First-principles data

When the (110) surface of beta-TaNO (P21/c) (10.5 Å film) is calculated with DFT (r2SCAN), the IP is 5.53 eV.
We ran DFT (r2SCAN) on Cd substituting for Ca in SrCa2Zn2 (P4/mbm) (25% Cd) and found that its lattice parameter along the a axis is 8.081 Å, its unit-cell parameter c is 4.576 Å, its mean distance between the dopant and its 11 nearest neighbours is 3.314 Å and its change in average atomic volume is -3.501 %.